compound; symmetry; case; method; remark; result
ordered InP0.5As0.25Sb0.25; Cm; silicon dopant on an arsenic site (site 2 of 2), substituted fraction x = 1/4; SG4; doubtful; substitutional energy 1.27 eV
Ga2S3; -; sheet; HISS; -; "calculated maximum bandgap in the neighbourhood of the Fermi energy 3.456 eV; calculated E_gap (HOMO-LUMO) 3.456 eV"